Simulation summary

r2SCAN meta-GGA gives IrMnRhTa (I-4m2) (remark: doubtful: it relaxed to a cell whose proportions differ from the given one's by over 8%) an aggregate shear-wave velocity V_S of 2.529 km s⁻¹ and a Debye temperature Θ_D from the average sound velocity of 342.0 K.